Crystal & Theory & Remark & 0 K thermochemical threshold energy [eV] \\
\hline
process e⁻ + W(C$_6$H$_6$)(CO)$_2$ → W(CO)$_2$⁻ + C$_6$H$_6$ (DEA, gas phase) & PBE0-D3(BJ)//ωB97X-D3(BJ) & not checked against measurements & 1.90 \\